Calculations on a tetragonal Cu-Bi compound CuBi2(101) slab in I4/mcm (8.8 Å slab) with GGA-PBEsol yield a work function of 4.10 eV. With RPBE, we obtain for a tetragonal Ni-Ru compound NiRu(110) slab in P4/mmm (9.0 Å slab) a work function of 4.47 eV. With rVV10, we obtain for a rock-salt aluminum arsenide(110) slab in Fm-3m (13.0 Å slab) a work function of 4.81 eV. Calculations on the (11-20) surface of WMoN2 in P3m1 (4.4 Å film) with GGA-PBE yield a work function of 3.60 eV. With optB88-vdW, we obtain for a hexagonal vanadium molybdenum nitride VMoN2(11-20) slab in P-6m2 (6.9 Å slab) a work function of 4.28 eV. With GGA-PBE, we obtain for the (100) surface of CaSb2 in Cmcm (6.8 Å film) a work function of 3.75 eV. Calculations on a (11-20)-cut slab of molybdenum phosphide (thickness: approx. 10 Å) with GGA-PBEsol yield a work function of 4.63 eV. Calculations on a tetragonal lanthanum copper silicide LaCu2Si2(100) slab in I4/mmm (6.2 Å slab) with r2SCAN+rVV10 yield a work function of 4.02 eV.